DFT results

Within r2SCAN, from the optical spectrum, TiNiSi-type YPdAl is found to have an intraband plasma frequency of 3.50 eV.
Within r2SCAN, from the optical spectrum, La2Ni3ZnSi4 in P-4m2 is found to have an intraband plasma frequency of 4.19 eV.
Within r2SCAN, from the optical spectrum, HfMoGe in Pnma is found to have an intraband plasma frequency of 3.13 eV.
Pd2InTe in P2_1/c was studied in r2SCAN, from the optical spectrum, where its intraband plasma frequency equals 3.09 eV.
HfAl in P4/mmm was studied in r2SCAN, from the optical spectrum, where its intraband plasma frequency equals 5.79 eV.
Ga3S in R-3m was studied in r2SCAN+rVV10, from the optical spectrum, where its intraband plasma frequency equals 6.99 eV.
Hf2Te in C2/m was studied in r2SCAN+rVV10, from the optical spectrum, where its intraband plasma frequency equals 2.19 eV.
Sr2Au3In4 in P-62m was studied in r2SCAN, from the optical spectrum, where its intraband plasma frequency equals 2.88 eV.
Sr4LaTe5 in I4/m was studied in r2SCAN+rVV10, from the optical spectrum, where its intraband plasma frequency equals 2.44 eV.
Within r2SCAN, from the optical spectrum, Ti6CSe2 in C2/m is found to have an intraband plasma frequency of 2.72 eV.
Ni3GeS in Pnma (wavelength: 633, thickness: 10) was studied in r2SCAN+rVV10, from the optical spectrum, where its intraband plasma frequency equals 2.46 eV.
La4Al3O10 in I4/mmm was studied in r2SCAN+rVV10, from the optical spectrum, where its intraband plasma frequency equals 1.62 eV.
Within r2SCAN, from the optical spectrum, ZrNbN in P4/nmm is found to have an intraband plasma frequency of 4.85 eV.
Within r2SCAN, from the optical spectrum, La3Ni2Ga3 in C2/m is found to have an intraband plasma frequency of 2.30 eV.
ZrNbSb in Pnma was studied in r2SCAN, from the optical spectrum, where its intraband plasma frequency equals 2.95 eV.
MgTiIn2 in P4/mmm (wavelength: 633, thickness: 10) was studied in PBEsol, from the optical spectrum, where its intraband plasma frequency equals 4.05 eV.
Within r2SCAN, from the optical spectrum, Cr3Si-type Nb3Si is found to have an intraband plasma frequency of 4.00 eV.
Within r2SCAN, from the optical spectrum, Ca3RhC4 in C2/m (wavelength: 1240, thickness: 10) is found to have an intraband plasma frequency of 2.53 eV.
Within r2SCAN, from the optical spectrum, Th2IrBr2 in R-3m is found to have an intraband plasma frequency of 2.42 eV.
Within r2SCAN, from the optical spectrum, Hf4NiBi2 in I4/mcm is found to have an intraband plasma frequency of 2.12 eV.
CaRhBi2 in P4/nmm (wavelength: 633, thickness: 10) was studied in PBEsol, from the optical spectrum, where its intraband plasma frequency equals 5.13 eV.
Within r2SCAN, from the optical spectrum, B-phase VO2 is found to have an intraband plasma frequency of 1.51 eV.
Hf3ZrN in Cm was studied in r2SCAN+rVV10, from the optical spectrum, where its intraband plasma frequency equals 1.44 eV.
Within r2SCAN, from the optical spectrum, Hf4IrTl in P4/mmm is found to have an intraband plasma frequency of 3.97 eV.
Sr2Ir3Ga9 in C2/c was studied in r2SCAN, from the optical spectrum, where its intraband plasma frequency equals 3.17 eV.
LiPd2PtB in P-62m was studied in r2SCAN, from the optical spectrum, where its intraband plasma frequency equals 5.13 eV.
Within r2SCAN, from the optical spectrum, T2-Nb5SiB2 is found to have an intraband plasma frequency of 3.11 eV.
LiBa5Nb4O15 in R-3m was studied in r2SCAN, from the optical spectrum, where its intraband plasma frequency equals 1.46 eV.
Nd2CoAl4Ge2 in I4/mmm was studied in r2SCAN, from the optical spectrum, where its intraband plasma frequency equals 3.09 eV.
Hf2CuAl3 in R-3m was studied in r2SCAN, from the optical spectrum, where its intraband plasma frequency equals 3.78 eV.
Within PBEsol, from the optical spectrum, Ca5GeSi2 in I4/mcm (wavelength: 555, thickness: 200) is found to have an intraband plasma frequency of 1.18 eV.
Hf3C2N in Immm (wavelength: 555, thickness: 200) was studied in PBEsol, from the optical spectrum, where its intraband plasma frequency equals 5.73 eV.